Calculated properties

| Compound | Case | Method | Remark | Intensity-weighted harmonic frequency ΣI_iω_i/ΣI_i [cm-1] | ω_harm (D in place of H) [cm-1] |
|---|---|---|---|---|---|
| SiO2(101) (α-cristobalite, 4.9 single silanols/nm²) | band of the C-C stretch of CH3 bonded to C (mixed with the symmetric N-C stretch of CH2 bonded to C and N; rock of CH3 bonded to C; the higher in wavenumber of 2 such; 5 modes per cell) at the reacting site after the step O-H* + Hf(NEt2)4 → O-Hf(NEt2)3* + HNEt2, 1.6 nm² cell | r2SCAN+rVV10 | such values missed their lab check in r2SCAN+rVV10; the product may have lower forms | 1042 | 862 |